DFT results

Formula  Space group  System  Method  Mean density of states in a window of roughly ±0.4 eV centred on E_F [states/eV per atom]
Ti2Ta2Ru3Cu  R3m  neutral Ti vacancy (next to 3 Cu and 5 Ru), supercell of 32 atoms  r²SCAN  0.478
MgPtAs  F-43m  neutral Mg antisite on the Pt site, supercell of 48 atoms  HSE  0.355